With DFT (r2SCAN), we obtain for the (001) surface of Ru2RhGe3 (space group P212121) a surface energy σ of 1.45 J m⁻².
With DFT (r2SCAN), we obtain for a (100) slab of byströmite (magnesium antimonate) a surface energy σ of 1.47 J m⁻².
Calculations on the (0001) surface of PbPa2O6 (space group P-31m) with r2SCAN+rVV10 yield a surface energy σ of 0.38 J m⁻².
Calculations on the (0001) surface of BiGeTeSeI (space group R3m) with r2SCAN+D4 yield a surface energy σ of 0.11 J m⁻².
Calculations on a (001) slab of Zr₃N₄ (trizirconium tetranitride) (space group #11) with DFT (r2SCAN) yield a surface energy σ of 0.81 J m⁻².
Calculations on the Al1 As4 Ga1 In2 (112̄6) surface (space group #160) with r2SCAN+rVV10 (remark: may be polar) yield a surface energy σ of 0.96 J m⁻².
Calculations on the F4 Ga1 In1 (111) surface (space group #14) with DFT (r2SCAN) yield a surface energy σ of 0.36 J m⁻².
With DFT (r2SCAN), we obtain for the Ge5 Si3 (100) surface (space group #215) (remark: may be polar) a surface energy σ of 1.26 J m⁻².
With r2SCAN+rVV10, we obtain for the Br5 Cs1 Sn2 (112) surface (space group #140) a surface energy σ of 0.22 J m⁻².
With DFT (r2SCAN), we obtain for the Ge1 Mg1 O8 V2 (001) surface (space group #81) a surface energy σ of 0.71 J m⁻².
With DFT (r2SCAN), we obtain for the (11-1) surface of Ag2MgHfO4 (space group C2/c) a surface energy σ of 0.87 J m⁻².
Calculations on the (112) surface of Mo5Ge3 (space group I4/mcm) with DFT (r2SCAN) yield a surface energy σ of 1.81 J m⁻².